According to r2SCAN, the recoil ejection of SiF3 from the surface of F/Si(100) at a coverage of 16.9 nm⁻² (substrate initially bare with p(2×2) buckled dimers) (COM kick to SiF3 along the outward normal, 1 Si-Si bond to slab, group's Si at depth 0.67 Å from topmost atom, A_cell = 1.18 nm², T = 0 K) (remark: this method missed its lab check on differences between elements' cohesive energies) has a frozen-atom removal energy (to take neutral SiF3 far away with every atom frozen) of 2.94 eV.